Relaxed structures from a DFT study of interstitial O near the interface of HfO2/SiO2 on Si(001)

They can include metastable forms and reference structures, such as a clean host or a free molecule. Learned potentials proposed many of the starting structures, and made any amorphous part.

A periodic cell (H4Hf33O131Si122), relaxed in r2SCAN:
290
Lattice="10.8885 0 0 0 10.8885 0 1.0762 -0.3654 37.9438" pbc="T T T"
O 2.862 2.729 0.138
O 8.326 8.109 0.188
Si 9.47 9.264 0.244
Si 4.043 3.854 0.27
Si 1.6 1.731 0.41
Si 2.013 7.044 0.358
Si 4.112 9.384 0.395
Si 7.207 6.967 0.482
Si 7.521 1.796 0.554
Si 9.194 3.578 0.588
Si 0.254 8.148 1.524
Si 2.84 0.05 1.597
Si 5.687 2.784 1.637
Si 8.5 0.021 1.698
Si 3.043 5.465 1.704
Si 5.643 8.198 1.725
Si 0.112 2.769 1.843
Si 8.321 5.384 1.782
Si 4.285 1.38 2.958
Si 9.798 6.796 2.98
Si 1.543 9.532 2.982
Si 7.047 9.576 3.027
Si 6.94 4.105 3.145
Si 1.575 4.162 3.055
Si 4.355 6.808 3.112
Si 9.796 1.297 3.18
Si 5.645 0.032 4.367
Si 2.943 2.743 4.359
Si 8.364 2.71 4.427
Si 0.23 5.496 4.425
Si 2.927 8.194 4.37
Si 8.418 8.171 4.35
Si 5.66 5.473 4.518
Si 0.273 10.841 4.477
Si 4.301 9.549 5.747
Si 1.622 1.379 5.772
Si 6.995 1.367 5.769
Si 4.265 4.088 5.786
Si 9.75 4.097 5.76
Si 7.074 6.844 5.788
Si 1.584 6.851 5.768
Si 9.749 9.504 5.778
Si 2.969 0.027 7.143
Si 8.379 0.003 7.099
Si 0.232 2.736 7.119
Si 5.652 2.738 7.122
Si 2.927 5.481 7.122
Si 8.411 5.458 7.146
Si 0.221 8.167 7.146
Si 5.679 8.2 7.123
Si 4.33 1.39 8.51
Si 9.734 1.369 8.462
Si 1.58 4.125 8.48
Si 7.017 4.091 8.48
Si 4.313 6.82 8.48
Si 9.761 6.817 8.522
Si 1.587 9.538 8.48
Si 7.045 9.555 8.492
Si 11.077 -0.012 9.814
Si 8.363 2.717 9.837
Si 2.975 2.796 9.828
Si 5.671 5.455 9.846
Si 2.968 8.197 9.842
Si 5.713 0.039 9.855
Si 11.114 5.453 9.871
Si 8.387 8.186 9.867
Si 1.579 1.39 11.062
Si 9.699 4.093 11.183
Si 1.603 6.835 11.199
Si 7.011 6.822 11.212
Si 4.369 9.558 11.185
Si 7.042 1.375 11.278
Si 4.346 4.115 11.263
Si 9.726 9.55 11.254
Si 2.994 0.116 12.4
Si 11.071 2.661 12.42
Si 2.987 5.529 12.579
Si 8.359 5.464 12.573
Si 5.696 8.194 12.606
Si 11.132 8.189 12.565
Si 8.349 -0.021 12.681
Si 5.704 2.745 12.666
Si 1.554 4.049 13.675
Si 1.692 9.628 13.727
Si 9.793 1.341 13.931
Si 9.757 6.824 13.918
Si 4.296 1.344 13.951
Si 4.271 6.933 14.021
Si 7.042 4.132 14.052
Si 7.014 9.499 14.125
Si 10.987 5.198 15.046
Si 0.58 0.206 15.143
Si 2.628 2.558 15.082
Si 8.772 2.99 15.224
Si 3.308 8.79 15.192
Si 5.118 10.415 15.231
Si 5.853 5.787 15.304
Si 8.244 7.862 15.415
O 1.577 1.418 15.606
O 9.922 4.086 15.692
O 7.066 6.787 15.754
H 0.943 5.807 16.099
O 2.985 3.406 16.427
O 11.222 10.264 16.538
H 5.402 -0.065 16.637
O 8.259 2.258 16.596
O 5.084 5.463 16.71
O 2.525 8.668 16.658
O 8.929 8.127 16.896
Si 1.317 9.38 17.497
O 10.108 5.912 17.814
O 6.623 3.784 17.881
Si 2.644 3.412 18.005
Si 7.906 2.825 18.07
Si 5.359 4.764 18.134
Si 9.828 7.499 18.089
O 11.256 8.252 18.159
O 1.147 4.066 18.28
O 2.683 1.911 18.56
O 9.321 3.502 18.612
Si 10.533 4.577 18.601
O 3.919 4.193 18.653
O 1.987 10.27 18.665
O 7.367 1.679 19.034
O 5.899 5.749 19.295
Si 2.081 0.761 19.514
O 9.111 7.567 19.559
O 0.584 1.261 19.897
O 6.629 10.162 19.888
Si 7.508 0.599 20.225
O 10.515 5.037 20.248
O 9.108 0.304 20.278
O 11.215 6.323 20.507
O 2.95 0.575 20.846
Si 6.406 5.407 20.802
Si 10.337 1.029 20.997
O 7.791 4.605 20.987
Si 9.931 7.39 20.971
Hf 5.921 9.033 21.329
O 6.482 6.926 21.435
O 5.32 4.404 21.492
O 10.194 8.794 21.628
O 7.071 1.167 21.661
O 3.162 5.814 21.664
O 9.997 2.444 21.785
O 4.159 8.263 22.006
O 2.952 3.158 22.129
Hf 9.478 4.373 22.062
O 1.544 7.841 22.059
Si 3.887 4.459 22.191
O 9.2 6.521 22.174
O 10.832 0.224 22.31
Si 2.959 7.24 22.387
O 7.324 9.107 22.629
O 5.023 10.528 22.587
Hf 3.226 1.028 22.751
O 11.283 4.814 23.079
Hf 11.469 9.253 23.132
Hf 7.438 7.165 23.347
O 2.441 10.016 23.313
Hf 6.57 0.755 23.552
O 1.54 1.824 23.577
O 4.956 2.008 23.657
O 3.833 4.664 23.838
O 6.657 5.273 23.867
Hf 10.412 1.515 23.956
O 8.383 1.914 23.97
O 8.997 4.528 24.026
Hf 1.83 3.807 24.118
O 3.206 7.236 24.055
Hf 4.294 9.247 24.147
O 5.71 7.678 24.26
O 11.392 7.788 24.618
Hf 10.372 5.973 24.742
O 10.622 10.6 24.752
O 8.709 7.403 24.854
O 6.082 10.144 24.927
Hf 7.456 3.571 25.009
Hf 5.046 5.907 25.018
O 3.637 0.357 25.075
O 11.031 3.025 25.239
O 1.323 5.447 25.453
O 6.6 1.624 25.576
Hf 4.535 2.172 25.732
O 2.709 2.994 25.85
O 5.57 4 25.864
Hf 2.084 7.299 25.987
O 3.609 8.78 26.043
O 6.652 6.268 26.438
O 3.711 6.031 26.509
O 8.559 9.737 26.519
O 9.77 5.97 26.637
Hf 10.465 10.411 26.807
Hf 6.764 10.625 26.77
O 1.411 0.766 26.877
O 7.957 3.724 26.901
Hf 8.258 7.553 26.856
O 1.2 9.096 26.878
Hf 2.972 10.47 26.926
O 9.888 1.45 27.015
Hf 0.923 2.708 27.132
O 4.688 0.825 27.361
O 6.465 8.793 27.593
Hf 6.496 4.89 27.934
O 1.878 6.869 28.068
O 9.919 7.915 28.077
O 7.252 1.089 28.218
O 10.374 3.882 28.204
O 2.239 3.756 28.302
Hf 8.853 2.471 28.379
O 4.901 3.602 28.407
Hf 3.332 5.465 28.477
O 8.017 6.12 28.609
Hf 9.953 5.82 28.777
O 5.18 6.347 28.884
O 2.73 9.693 28.873
O 10.574 10.32 28.885
Hf 11.685 8.493 28.982
Hf 5.579 1.836 29.213
O 0.898 1.851 29.368
O 7.283 3.438 29.418
Hf 5.725 8.299 29.409
O 5.372 10.455 29.688
O 3.699 1.48 29.896
O 11.062 6.911 30.136
Hf 2.335 2.95 30.198
O 9.253 1.857 30.281
O 2.862 5.088 30.371
O 7.347 8.182 30.38
Hf 3.56 10.338 30.53
Hf 10.873 0.475 30.594
O 9.53 4.634 30.75
O 4.358 8.445 30.9
O 0.899 9.345 30.89
O 5.834 2.472 31.242
Hf 7.912 3.218 31.401
O 1.927 0.833 31.618
O 1.044 3.66 31.672
Si 7.691 8.384 31.944
Si 10.566 4.476 31.971
O 3.494 3.366 32.063
O 7.057 4.907 32.078
Hf 11.148 7.843 32.139
O 9.153 7.823 32.203
O 9.865 0.081 32.294
O 2.374 7.19 32.269
O 7.447 9.932 32.32
Si 4.815 2.577 32.515
Hf 2.5 5.163 32.459
O 7.787 1.688 32.644
O 11.218 5.79 32.634
O 3.191 9.818 32.716
O 6.482 7.571 32.766
Si 8.39 0.228 32.932
O 4.238 1.101 32.902
O 4.707 5.922 32.947
Si 2.727 0.456 33.006
Hf 4.036 7.933 32.964
O 9.742 3.569 33.075
Si 6.357 5.916 33.094
O 5.427 3.297 33.846
O 11.183 8.701 33.929
O 1.906 0.762 34.328
O 2.419 5.178 34.425
O 7.169 5.815 34.509
O 8.24 0.046 34.557
Si 9.964 3.421 34.733
O 3.395 7.6 34.823
O 11.49 2.869 35.077
O 9.241 7.452 35.241
O 3.47 2.529 35.334
O 8.77 2.494 35.267
O 9.62 4.897 35.286
Si 1.94 1.945 35.446
Si 5.098 2.784 35.373
Si 2.422 6.434 35.44
Si 10.74 8.121 35.357
O 6.179 1.555 35.532
Si 8.468 6.045 35.469
Si 7.792 1.226 35.563
O 11.803 6.962 35.736
O 5.431 3.8 36.609
O 10.798 9.214 36.592
O 1.853 1.261 36.914
O 2.857 5.875 36.907
O 7.852 5.987 36.974
O 8.142 0.767 37.065
H 5.837 9.589 37.128
H 10.762 3.642 37.208
O 4.107 7.881 37.866

A periodic cell (H4Hf33O131Si122, charge -1, net moment 1 μB), relaxed in r2SCAN:
290
Lattice="10.8885 0 0 0 10.8885 0 1.0762 -0.3654 37.9438" pbc="T T T"
O 2.877 2.718 0.179
O 8.339 8.103 0.22
Si 9.484 9.257 0.228
Si 4.055 3.845 0.268
Si 2.024 7.032 0.333
Si 1.609 1.721 0.408
Si 4.13 9.377 0.397
Si 7.532 1.784 0.533
Si 7.217 6.958 0.472
Si 9.208 3.567 0.584
Si 0.267 8.133 1.517
Si 2.85 0.037 1.601
Si 5.702 2.768 1.637
Si 8.509 0.009 1.692
Si 3.046 5.454 1.701
Si 5.655 8.184 1.731
Si 0.118 2.752 1.849
Si 8.329 5.369 1.779
Si 4.299 1.363 2.956
Si 9.81 6.779 2.971
Si 1.552 9.511 2.978
Si 7.061 9.561 3.025
Si 1.586 4.146 3.052
Si 6.952 4.087 3.144
Si 4.362 6.79 3.109
Si 9.802 1.278 3.179
Si 5.655 0.011 4.37
Si 2.954 2.722 4.361
Si 8.371 2.689 4.433
Si 0.236 5.474 4.425
Si 8.429 8.149 4.351
Si 2.934 8.173 4.376
Si 5.665 5.451 4.518
Si 0.279 10.817 4.477
Si 4.312 9.525 5.748
Si 7.005 1.342 5.772
Si 1.631 1.353 5.77
Si 4.275 4.063 5.787
Si 9.76 4.073 5.761
Si 1.592 6.825 5.769
Si 7.083 6.817 5.785
Si 9.76 9.477 5.779
Si 2.976 -0.001 7.148
Si 8.386 -0.028 7.107
Si 0.24 2.707 7.123
Si 5.66 2.71 7.13
Si 2.934 5.45 7.128
Si 5.688 8.17 7.128
Si 8.416 5.429 7.151
Si 0.228 8.138 7.154
Si 9.742 1.337 8.465
Si 4.339 1.358 8.513
Si 1.588 4.09 8.485
Si 7.023 4.062 8.486
Si 4.323 6.786 8.482
Si 9.768 6.783 8.526
Si 1.596 9.506 8.484
Si 7.054 9.519 8.499
Si 11.083 -0.048 9.824
Si 8.37 2.682 9.846
Si 2.984 2.761 9.838
Si 2.977 8.159 9.849
Si 5.717 0.001 9.865
Si 5.675 5.422 9.862
Si 11.121 5.418 9.882
Si 8.391 8.143 9.88
Si 1.594 1.348 11.065
Si 9.703 4.059 11.188
Si 1.616 6.796 11.206
Si 7.015 6.782 11.233
Si 4.38 9.509 11.193
Si 7.049 1.335 11.282
Si 4.348 4.08 11.276
Si 9.735 9.504 11.259
Si 2.995 0.059 12.415
Si 11.086 2.625 12.422
Si 8.359 5.415 12.601
Si 2.996 5.498 12.607
Si 11.142 8.141 12.58
Si 5.701 8.156 12.64
Si 8.35 -0.074 12.686
Si 5.708 2.703 12.674
Si 1.551 4.019 13.685
Si 1.709 9.564 13.748
Si 4.309 1.284 13.945
Si 9.818 1.279 13.9
Si 9.764 6.782 13.928
Si 7.037 4.075 14.07
Si 4.279 6.899 14.061
Si 7.023 9.459 14.153
Si 2.638 2.505 15.064
Si 10.971 5.146 15.079
Si 0.581 0.142 15.166
Si 8.768 2.888 15.217
Si 3.318 8.757 15.26
Si 5.136 10.386 15.273
Si 5.867 5.743 15.356
Si 8.275 7.827 15.457
O 1.581 1.366 15.561
O 9.887 4.024 15.635
O 7.111 6.726 15.716
H 0.9 5.767 16.139
O 3.023 3.345 16.383
O 8.283 2.055 16.526
O 11.22 10.22 16.553
H 5.432 -0.062 16.662
O 5.109 5.443 16.745
O 2.509 8.661 16.688
O 8.965 8.111 16.902
O 6.425 3.441 17.523
Si 1.305 9.352 17.565
O 10.055 5.906 17.885
Si 7.819 2.705 17.965
Si 2.567 3.378 17.954
O 1.045 3.98 18.054
Si 5.346 4.544 18.078
Si 9.813 7.484 18.166
O 11.257 8.21 18.195
O 9.156 3.535 18.409
O 2.625 1.879 18.514
O 3.844 4.161 18.599
Si 10.465 4.502 18.621
O 1.939 10.274 18.709
O 5.341 7.833 19.044
O 7.361 1.658 19.063
O 6.163 5.162 19.296
Si 2.016 0.789 19.539
O 9.029 7.703 19.563
O 11.393 1.304 19.853
O 6.592 10.226 20.03
O 10.659 4.759 20.18
Si 7.463 0.633 20.33
O 9.073 0.352 20.431
Hf 5.835 8.474 20.67
O 2.849 0.655 20.888
Si 6.39 4.977 20.88
Si 10.355 1.073 21.057
O 7.83 4.365 21.23
Si 9.139 7.984 21.173
O 5.215 4.02 21.479
O 6.295 6.47 21.492
O 3.329 5.828 21.647
O 10.29 8.964 21.564
O 7.064 1.323 21.722
O 7.715 8.441 21.829
O 10.058 2.456 21.918
Hf 9.725 4.494 21.865
O 9.319 6.578 22.038
O 4.227 8.339 21.986
O 1.605 7.797 22.059
O 2.769 3.213 22.209
Si 3.85 4.4 22.23
O 10.999 0.297 22.324
Si 3.053 7.258 22.351
O 4.942 -0.145 22.693
Hf 3.191 1.05 22.812
Hf 0.662 9.258 23.083
O 11.299 4.873 23.158
Hf 7.516 6.72 23.246
O 2.497 10.022 23.37
Hf 6.426 0.962 23.546
O 4.853 2.219 23.728
O 1.558 1.838 23.792
O 6.454 5.062 23.826
O 3.783 4.686 23.873
O 8.851 4.897 23.944
Hf 10.417 1.572 23.954
O 8.396 2.063 24.049
O 3.314 7.244 24.027
Hf 4.474 9.254 24.012
O 5.874 7.638 24.083
Hf 1.824 3.842 24.186
O 11.438 7.852 24.608
Hf 10.399 6.064 24.723
O 10.586 10.627 24.729
O 8.695 7.479 24.76
O 6.264 10.167 24.79
Hf 7.5 3.663 24.992
Hf 5.028 5.98 24.98
O 3.702 0.47 25.119
O 10.952 3.133 25.276
O 1.34 5.533 25.491
O 6.546 1.695 25.598
Hf 4.517 2.296 25.808
Hf 2.143 7.372 25.946
O 3.688 8.84 25.945
O 2.672 3.084 25.951
O 5.588 4.095 25.961
O 6.671 6.324 26.364
O 3.737 6.084 26.509
O 8.571 9.786 26.527
O 9.73 6.02 26.601
Hf 6.785 -0.201 26.69
Hf 8.262 7.613 26.742
O 1.246 9.144 26.843
Hf 10.494 10.446 26.758
Hf 3.006 10.511 26.848
O 1.418 0.808 26.866
O 7.967 3.775 26.917
O 9.896 1.476 27.032
Hf 0.897 2.749 27.136
O 4.69 0.872 27.402
O 6.425 8.871 27.541
Hf 6.466 4.923 27.877
O 9.947 7.961 28.012
O 1.911 6.94 28.056
O 7.255 1.107 28.202
O 10.347 3.93 28.218
O 2.181 3.84 28.341
Hf 8.831 2.508 28.352
O 4.868 3.618 28.413
Hf 3.322 5.52 28.457
O 7.99 6.169 28.571
Hf 9.915 5.881 28.716
O 2.761 9.715 28.834
O 5.179 6.397 28.855
Hf 11.701 8.534 28.94
O 10.597 10.353 28.872
Hf 5.572 1.839 29.193
O 0.909 1.888 29.379
O 7.25 3.458 29.41
Hf 5.729 8.349 29.357
O 5.37 10.491 29.715
O 3.694 1.505 29.922
O 11.036 6.963 30.113
Hf 2.353 2.993 30.184
O 9.245 1.887 30.272
O 2.91 5.144 30.384
O 7.345 8.234 30.353
Hf 3.539 10.357 30.501
Hf 10.872 0.512 30.561
O 9.502 4.658 30.774
O 4.366 8.463 30.887
O 0.946 9.377 30.868
O 5.834 2.484 31.256
Hf 7.902 3.24 31.363
O 1.922 0.859 31.635
O 1.05 3.713 31.65
Si 7.689 8.43 31.913
Si 10.563 4.51 31.965
O 3.492 3.398 32.078
O 7.063 4.926 32.087
Hf 11.147 7.878 32.084
O 9.153 7.88 32.191
O 9.871 0.091 32.276
O 2.37 7.227 32.266
O 7.436 9.974 32.312
Hf 2.494 5.199 32.424
Si 4.813 2.605 32.514
O 11.212 5.831 32.623
O 7.814 1.732 32.661
O 6.496 7.603 32.75
O 3.21 9.847 32.724
Si 8.4 0.259 32.908
O 4.719 5.956 32.95
Hf 4.047 7.964 32.919
Si 2.733 0.48 33.003
O 4.234 1.147 32.956
O 9.791 3.589 33.1
Si 6.366 5.952 33.078
O 5.428 3.327 33.855
O 11.195 8.71 33.915
O 1.916 0.774 34.34
O 2.425 5.195 34.411
O 8.262 0.064 34.544
O 7.18 5.849 34.505
Si 9.991 3.441 34.737
O 3.418 7.626 34.818
O 11.51 2.888 35.122
O 8.806 2.509 35.3
O 9.632 4.908 35.316
O 9.26 7.463 35.26
Si 10.764 8.128 35.332
Si 1.956 1.954 35.448
O 3.486 2.539 35.381
Si 5.111 2.797 35.364
Si 2.446 6.456 35.406
Si 7.815 1.242 35.542
O 6.203 1.578 35.54
Si 8.48 6.059 35.456
O 11.832 6.986 35.753
O 5.443 3.801 36.624
O 10.804 9.218 36.59
O 1.865 1.257 36.925
O 2.88 5.877 36.885
O 7.855 5.998 36.97
O 8.15 0.761 37.054
H 5.859 9.587 37.137
H 10.797 3.648 37.221
O 4.125 7.874 37.883

A periodic cell (H4Hf33O131Si122, charge -1, net moment 1 μB), relaxed in r2SCAN:
290
Lattice="10.8885 0 0 0 10.8885 0 1.0762 -0.3654 37.9438" pbc="T T T"
O 2.875 2.751 0.175
O 8.335 8.133 0.216
Si 9.486 9.28 0.229
Si 4.058 3.874 0.262
Si 2.027 7.056 0.34
Si 1.614 1.748 0.412
Si 4.129 9.403 0.389
Si 7.538 1.811 0.538
Si 7.22 6.982 0.475
Si 9.214 3.598 0.581
Si 0.271 8.164 1.516
Si 2.859 0.068 1.597
Si 5.706 2.803 1.632
Si 8.519 0.04 1.692
Si 3.058 5.486 1.702
Si 5.659 8.217 1.724
Si 0.125 2.788 1.847
Si 8.338 5.4 1.78
Si 4.304 1.4 2.952
Si 9.814 6.816 2.973
Si 1.556 9.549 2.973
Si 7.065 9.597 3.02
Si 6.954 4.124 3.139
Si 1.591 4.184 3.051
Si 4.367 6.829 3.107
Si 9.808 1.317 3.178
Si 8.434 8.191 4.348
Si 5.662 0.054 4.364
Si 8.376 2.731 4.427
Si 2.961 2.763 4.357
Si 0.244 5.516 4.424
Si 2.94 8.216 4.369
Si 0.288 -0.029 4.472
Si 5.673 5.493 4.513
Si 4.315 9.572 5.74
Si 1.636 1.398 5.765
Si 7.009 1.389 5.766
Si 4.281 4.109 5.782
Si 9.762 4.117 5.755
Si 1.597 6.874 5.764
Si 7.086 6.862 5.781
Si 9.766 9.525 5.774
Si 2.983 0.048 7.142
Si 8.394 0.025 7.099
Si 0.244 2.755 7.115
Si 5.668 2.761 7.126
Si 2.942 5.503 7.119
Si 8.421 5.477 7.147
Si 5.692 8.22 7.119
Si 0.237 8.191 7.15
Si 4.342 1.411 8.505
Si 9.748 1.389 8.46
Si 1.588 4.148 8.47
Si 7.03 4.113 8.486
Si 4.326 6.842 8.475
Si 9.771 6.84 8.514
Si 1.604 9.563 8.484
Si 7.058 9.574 8.484
Si 11.088 0.01 9.825
Si 8.383 2.737 9.847
Si 2.982 2.823 9.82
Si 5.724 0.055 9.852
Si 5.683 5.485 9.856
Si 11.125 5.478 9.869
Si 2.985 8.216 9.85
Si 8.398 8.205 9.867
Si 1.59 1.424 11.056
Si 9.713 4.129 11.186
Si 1.607 6.859 11.199
Si 7.026 6.851 11.222
Si 4.4 9.563 11.188
Si 7.059 1.381 11.269
Si 4.34 4.147 11.253
Si 9.739 9.559 11.255
Si 3.002 0.127 12.383
Si 11.097 2.709 12.438
Si 5.712 2.773 12.628
Si 8.376 5.501 12.601
Si 2.988 5.565 12.595
Si 11.129 8.189 12.591
Si 8.355 -0.03 12.689
Si 5.738 8.224 12.652
Si 1.554 4.111 13.713
Si 1.698 9.646 13.705
Si 4.327 1.357 13.893
Si 9.798 1.361 13.884
Si 7.021 4.155 14.018
Si 9.762 6.841 13.976
Si 4.273 6.971 14.03
Si 7.089 9.483 14.194
Si 2.677 2.579 15.047
Si 0.581 0.241 15.121
Si 10.953 5.197 15.139
Si 8.712 2.962 15.192
Si 3.344 8.873 15.187
Si 5.177 10.468 15.207
Si 5.834 5.789 15.331
O 1.595 1.454 15.496
O 9.854 4.06 15.626
Si 8.319 7.814 15.635
O 7.054 6.785 15.702
H 0.849 5.798 16.23
O 3.103 3.337 16.4
O 8.111 2.167 16.471
O 11.23 10.351 16.512
H 5.409 0.017 16.61
O 5.064 5.447 16.712
O 2.614 8.856 16.651
O 8.951 7.954 17.073
Si 1.281 9.386 17.47
O 6.548 3.681 17.813
O 11.281 8.133 17.789
Si 7.848 2.726 17.997
Si 2.615 3.346 17.964
O 9.995 5.772 17.997
O 1.106 3.948 18.056
Si 5.326 4.693 18.131
O 9.284 3.332 18.416
O 2.664 1.83 18.495
Si 9.973 7.369 18.48
O 3.873 4.146 18.635
Si 10.517 4.396 18.682
O 1.819 10.241 18.726
O 7.318 1.579 18.965
O 5.895 5.67 19.272
Si 2.01 0.761 19.52
O 8.753 7.846 19.602
O 11.437 1.358 19.903
O 10.926 7.132 19.95
O 6.59 10.16 19.921
Si 7.488 0.587 20.235
O 9.097 0.34 20.324
O 10.706 4.45 20.262
O 2.904 0.576 20.833
Si 6.419 5.353 20.784
O 7.821 4.591 20.944
Si 9.758 7.646 20.922
Si 10.334 1.069 21.035
Hf 5.897 8.963 21.304
O 6.433 6.867 21.427
O 5.314 4.365 21.475
O 7.041 1.195 21.654
O 3.152 5.811 21.667
O 9.944 2.401 21.935
Hf 9.636 4.464 21.87
O 9.97 8.9 21.883
O 4.101 8.262 21.998
O 2.939 3.153 22.126
O 9.216 6.548 22.092
O 1.466 7.809 22.136
Si 3.88 4.449 22.174
O 10.959 0.256 22.288
Si 2.905 7.232 22.393
O 7.278 9.05 22.608
O 5.011 10.513 22.58
Hf 3.205 1.005 22.744
O 11.337 4.855 23.109
Hf 11.433 9.255 23.169
Hf 7.469 7.114 23.299
O 2.45 10.013 23.338
Hf 6.547 0.754 23.538
O 1.572 1.833 23.635
O 4.941 2.006 23.656
O 3.845 4.65 23.83
Hf 10.406 1.556 23.916
O 6.651 5.246 23.858
O 8.362 1.873 24.02
O 9.023 4.536 24.007
Hf 1.849 3.813 24.124
O 3.196 7.217 24.063
Hf 4.299 9.226 24.129
O 5.712 7.648 24.219
Hf 10.374 5.947 24.737
O 11.381 7.787 24.679
O 10.606 10.627 24.744
O 8.702 7.385 24.842
O 6.093 10.121 24.913
Hf 7.503 3.585 24.953
Hf 5.047 5.905 24.998
O 3.656 0.361 25.098
O 11.025 3.037 25.243
O 1.32 5.436 25.499
O 6.575 1.608 25.591
Hf 4.546 2.187 25.726
O 2.715 3.01 25.883
O 5.597 4.01 25.877
Hf 2.081 7.298 25.979
O 3.613 8.776 26.041
O 6.646 6.289 26.431
O 3.722 6.02 26.512
O 8.569 9.733 26.516
O 9.751 5.964 26.645
Hf 6.779 -0.255 26.738
Hf 8.262 7.55 26.827
Hf 10.476 10.423 26.778
O 1.417 0.777 26.89
O 7.962 3.718 26.889
O 1.206 9.11 26.887
Hf 2.985 10.477 26.907
O 9.899 1.454 27.028
Hf 0.926 2.721 27.11
O 4.681 0.842 27.384
O 6.463 8.809 27.594
Hf 6.489 4.878 27.885
O 1.884 6.879 28.08
O 9.923 7.909 28.077
O 7.252 1.081 28.222
O 10.372 3.883 28.22
O 2.222 3.771 28.324
Hf 8.843 2.479 28.353
O 4.889 3.605 28.41
Hf 3.334 5.474 28.463
O 8.004 6.106 28.606
Hf 9.939 5.826 28.756
O 5.177 6.355 28.884
O 2.737 9.688 28.874
O 10.571 10.322 28.885
Hf 11.684 8.499 28.967
Hf 5.572 1.829 29.189
O 0.903 1.851 29.398
O 7.266 3.431 29.412
Hf 5.731 8.296 29.391
O 5.367 10.452 29.703
O 3.701 1.48 29.922
O 11.05 6.919 30.146
Hf 2.343 2.954 30.194
O 9.241 1.858 30.28
O 2.88 5.098 30.386
O 7.35 8.189 30.382
Hf 3.555 10.335 30.522
Hf 10.864 0.48 30.577
O 9.518 4.626 30.774
O 4.367 8.44 30.91
O 0.91 9.349 30.889
O 5.835 2.467 31.25
Hf 7.905 3.212 31.37
O 1.931 0.827 31.641
O 1.05 3.671 31.674
Si 7.692 8.399 31.94
Si 10.566 4.477 31.978
O 3.492 3.367 32.085
O 7.069 4.905 32.091
Hf 11.147 7.842 32.107
O 9.153 7.844 32.223
O 9.869 0.085 32.303
O 2.373 7.195 32.278
O 7.442 9.945 32.329
Hf 2.495 5.167 32.437
Si 4.818 2.579 32.515
O 11.215 5.793 32.643
O 7.797 1.707 32.668
O 3.213 9.821 32.74
O 6.492 7.578 32.773
Si 8.395 0.24 32.926
Hf 4.047 7.935 32.94
Si 2.739 0.456 33.014
O 4.244 1.117 32.951
O 4.72 5.926 32.959
O 9.774 3.566 33.104
Si 6.368 5.923 33.09
O 5.434 3.306 33.852
O 11.205 8.696 33.925
O 1.923 0.763 34.348
O 2.424 5.179 34.426
O 7.184 5.824 34.515
O 8.249 0.052 34.562
Si 9.983 3.428 34.743
O 3.414 7.609 34.832
O 11.505 2.875 35.117
O 8.796 2.501 35.306
O 9.634 4.898 35.317
O 9.262 7.456 35.264
Si 10.765 8.122 35.343
Si 1.956 1.95 35.45
O 3.485 2.537 35.375
Si 5.11 2.795 35.367
Si 2.441 6.442 35.422
Si 8.483 6.05 35.463
Si 7.807 1.235 35.557
O 6.196 1.574 35.557
O 11.827 6.975 35.767
O 5.442 3.815 36.612
O 10.809 9.225 36.587
O 1.868 1.266 36.931
O 2.881 5.88 36.903
O 7.862 6.002 36.978
O 8.149 0.767 37.069
H 5.854 9.609 37.125
H 10.804 3.682 37.218
O 4.122 7.9 37.877
